Calculated properties

| crystal | space group | system | method | remark | result |
|---|---|---|---|---|---|
| LaS4Ta | #141 | holes in the valence band | HSE06 + spin-orbit coupling | - | 900 K Seebeck coefficient when doped to 1e+18 carriers per cubic centimeter 741 μV K⁻¹; 900 K Seebeck coefficient when doped to 1e+19 carriers per cubic centimeter 542 μV K⁻¹; 900 K Seebeck coefficient when doped to 1e+20 carriers per cubic centimeter 345 μV K⁻¹; 900 K Seebeck coefficient when doped to 1e+21 carriers per cubic centimeter 156 μV K⁻¹ |
| Ag3AlY4 | #123 | - | r2SCAN | - | temperature coefficient of resistance (TCR) at room temperature 0.35 % per K; 77 K resistivity 8.6 μΩ cm; lowest 8 nm nanowire resistivity among the three axes at room temperature 49 μΩ cm; current-weighted electron mean free path at room temperature 4.3 nm; Drude relaxation time at room temperature 8.5 fs; κe (Wiedemann–Franz, 300 K) 18 W m-1 K-1 |
| YSn2 | Cmcm | - | r2SCAN | without LO-TO splitting | maximum zone-center phonon frequency (no LO-TO splitting) 183 cm-1 |
| Hg2P4SiSn | #82 | - | r2SCAN | - | √⟨u²⟩ per Cartesian component for Hg at 0 K 0.042 Å; √⟨u²⟩ per Cartesian component for Sn at 0 K 0.038 Å; √⟨u²⟩ per Cartesian component for Si at 0 K 0.049 Å; √⟨u²⟩ per Cartesian component for P at 0 K 0.049 Å |
| HfTi3O8 | P-1 | - | r2SCAN | - | cv at 298 K 0.485 kJ/(kg K) |
| Ba4ZrAs4 | P42/nmc | at 600 K | r²SCAN+rVV10 | - | a-axis lattice thermal conductivity of a single 100 nm grain 0.62 W m-1 K-1; lattice thermal conductivity along the b axis within a single 100 nm grain 0.62 W m-1 K-1; lattice thermal conductivity along the c axis within a single 100 nm grain 0.56 W m-1 K-1 |
| YSc3(BO3)4 | R32 | - | r2SCAN | - | ωLO,max 1420 cm-1 |
| HoLiO2 | #14 | holes in the valence band | r²SCAN + spin-orbit coupling | - | 300 K Seebeck coefficient when doped to 1e+18 carriers per cubic centimeter 745 μV K⁻¹; 300 K Seebeck coefficient when doped to 1e+19 carriers per cubic centimeter 547 μV K⁻¹; 300 K Seebeck coefficient when doped to 1e+20 carriers per cubic centimeter 353 μV K⁻¹; 300 K Seebeck coefficient when doped to 1e+21 carriers per cubic centimeter 175 μV K⁻¹ |
| H8Mg2Na2Ru | #55 | - | r2SCAN | - | ωLO,max 1754 cm-1 |
| Ag3F8P | #21 | - | r2SCAN | - | Kurtz–Perry effective second-harmonic generation coefficient dKP 0.19 pm/V; largest nonlinear optical coefficient d with fundamental and second harmonic polarised in the same direction 0.26 pm/V; Miller δ 0.056 pm/V |
| gamma-stannous fluoride | #92 | holes in the valence band | r²SCAN + spin-orbit coupling | - | 600 K Seebeck coefficient when doped to 1e+18 carriers per cubic centimeter 639 μV K⁻¹; 600 K Seebeck coefficient when doped to 1e+19 carriers per cubic centimeter 441 μV K⁻¹; 600 K Seebeck coefficient when doped to 1e+20 carriers per cubic centimeter 249 μV K⁻¹; 600 K Seebeck coefficient when doped to 1e+21 carriers per cubic centimeter 92 μV K⁻¹ |
| AgLaSnTe3 | #11 | - | r²SCAN + spin-orbit coupling | The undoped crystal's own electrons and holes change the coefficient by 10 μV/K or more up to 10¹⁸ per cm³ at 900 K, and the second set's often at heavier doping and lower temperature too. Those values hang on the gap, and on giving electrons and holes the same relaxation time. r2SCAN usually makes a gap too narrow. HSE06 gives these bands a gap of 1.10 eV | ni(600 K) 6.1e+15 cm^-3; ni(900 K) 3e+17 cm^-3 |
| AuCuO4Y2 | #187 | - | r2SCAN | - | average on-site force constant of Y 213 N/m; average on-site force constant of Cu 184 N/m; average on-site force constant of Au 176 N/m; average on-site force constant of O 197 N/m |
| FeRb3S3 | #14 | - | r²SCAN+rVV10 | - | average on-site force constant of Rb 33 N/m; average on-site force constant of Fe 181 N/m; average on-site force constant of S 92 N/m |
| BaRuIrO6 | P312 | at 600 K | r2SCAN | - | 50% thermal conductivity accumulation frequency 61 cm-1; 90% thermal conductivity accumulation frequency 264 cm-1 |
| CuHoS2 | #62 | - | r2SCAN | - | Kurtz–Perry effective second-harmonic generation coefficient dKP 0.00 pm/V; largest nonlinear optical coefficient d with fundamental and second harmonic polarised in the same direction 0.00 pm/V |